* Nb₂TiZrN₄ [P3m1], (112̄0) surface, 4.5 Å thick: PET-OMat-S (machine-learned potential) surface energy γ 2.17 J m-2
* Ag4Cu [P4/mmm], (110) surface, 8.1 Å film: r2SCAN+D3(BJ) surface energy γ 1.46 J m-2
* Zn₂HgS₃ [P3m1], (112̄0) surface, 3.9 Å thick: PET-OMat-S+D3(BJ) (machine-learned potential) surface energy γ 0.43 J m-2
* Rh₄Ru [I4/m], (001) surface, 7.5 Å thick: DFT-PBEsol surface energy γ 3.03 J m-2
* Zn₂IrTa [F4̄3m], (110) surface, 6.5 Å thick: WC (remark: doubtful: it includes the strain energy of another functional's geometry) surface energy γ 2.13 J m-2
* Sc3P2 [Pnma], (010) surface, 3.7 Å film: r2SCAN+D3(BJ)-ATM surface energy γ 1.80 J m-2
* Nb₄InC₂Bi [P6̄m2], (112̄0) surface, 4.9 Å thick: MACE-MPA-0 (machine-learned potential) surface energy γ 1.72 J m-2
* AlMgCa [P6̄2m], (101̄0) surface, 20.3 Å thick: WC (remark: doubtful: it includes the strain energy of another functional's geometry) surface energy γ 1.05 J m-2
* AlZn₃Ca₂ [Cm], (010) surface, 8.9 Å thick: DFT (LDA) (remark: doubtful: it includes the strain energy of another functional's geometry) surface energy γ 1.12 J m-2
* Au₂RhNb₂ [Immm], (001) surface, 14.3 Å thick: DFT-HSE06 (remark: doubtful: it includes the strain energy of another functional's geometry) surface energy γ 1.69 J m-2
* IrCo2 [P-6m2], (11-20) surface, 3.9 Å film: HISS (remark: not the ground state; doubtful: it includes the strain energy of another functional's geometry) surface energy γ 2.00 J m-2
* barium zincate (BaZnO₂) [Pna2₁], (110) surface, 9.6 Å thick: r2SCAN+D3(BJ) surface energy γ 0.84 J m-2
* HgMgS₂ [Pna2₁], (100) surface, 3.5 Å thick: DFT-PBEsol surface energy γ 0.32 J m-2
* dihafnium nitride (Hf₂N) [Pnnm], (010) surface, 10.9 Å thick: DFT-r2SCAN surface energy γ 2.67 J m-2
* TaInO₃ [C2/m], (010) surface, 8.3 Å thick: DFT (LDA) (remark: doubtful: it includes the strain energy of another functional's geometry) surface energy γ 1.10 J m-2
* vanadium (V) [Im3̄m], (111) surface, 3.4 Å thick: DFT (LDA) (remark: doubtful: it includes the strain energy of another functional's geometry) surface energy γ 2.92 J m-2 [measured: V (bcc, Im-3m): mean surface energy = 2.5 J/m²]
* NbAuAl [P-6m2], (11-20) surface, 13.1 Å film: DFT-HSE06 (remark: doubtful: it includes the strain energy of another functional's geometry) surface energy γ 1.77 J m-2
* GaZnAu₄Sc₂ [R3̄m], (101̄0) surface, 6.6 Å thick: BEEF-vdW (remark: doubtful: it includes the strain energy of another functional's geometry) surface energy γ 1.05 J m-2
* Ga₅HfMg₂ [I4/mmm], (100) surface, 8.0 Å thick: HISS (remark: doubtful: it includes the strain energy of another functional's geometry) surface energy γ 1.01 J m-2
* Au₄PtY₅ [P4/mmm], (101) surface, 10.4 Å thick: DFT-r2SCAN surface energy γ 1.32 J m-2
* GaZnMg [P6̄m2], (112̄0) surface, 10.8 Å thick: PBEsol+D3(BJ) (remark: doubtful: it includes the strain energy of another functional's geometry) surface energy γ 1.38 J m-2
* In₂CuNi₂ [P3m1], (112̄0) surface, 4.2 Å thick: SevenNet-0 (machine-learned potential) surface energy γ 0.84 J m-2
* In₅TaTi₆ [Cmmm], (010) surface, 6.6 Å thick: vdW-DF2 (remark: doubtful: it includes the strain energy of another functional's geometry) surface energy γ 0.89 J m-2
* La3CoBi [I4/mcm], (100) surface, 7.4 Å film: DFT-r2SCAN surface energy γ 0.72 J m-2
* TiWO₄ [P2₁2₁2], (100) surface, 7.0 Å thick: SOGGA (remark: doubtful: it includes the strain energy of another functional's geometry) surface energy γ 1.41 J m-2
* Sr₂AsCl [R3̄m], (112̄0) surface, 8.9 Å thick: DFT-PBEsol surface energy γ 0.69 J m-2
* Nb₃B₄ [Immm], (010) surface, 8.2 Å thick: PET-OMAD-S (machine-learned potential) surface energy γ 3.55 J m-2
* CrB-type vanadium monoboride, (100) surface, 9.0 Å thick: SCAN+rVV10 (remark: doubtful: it includes the strain energy of another functional's geometry) surface energy γ 4.90 J m-2
* Ga₂InLa₄ [R3̄m], (101̄1) surface, 8.9 Å thick: DFT (LDA) (remark: doubtful: it includes the strain energy of another functional's geometry) surface energy γ 0.93 J m-2
* NbTi₈ [I4/mmm], (110) surface, 12.3 Å thick: vdW-DF3-opt1 (remark: doubtful: it includes the strain energy of another functional's geometry) surface energy γ 1.88 J m-2
* KCl₂ [C2/m], (010) surface, 6.5 Å thick: DFT-PBEsol surface energy γ 0.30 J m-2
* hexagonal close-packed nickel, (101̄1) surface, 3.7 Å thick: EAM (force field) surface energy γ 1.80 J m-2 [measured: Ni (Fm-3m): mean surface energy = 1.86 J/m² (in ultra high vacuum or helium)]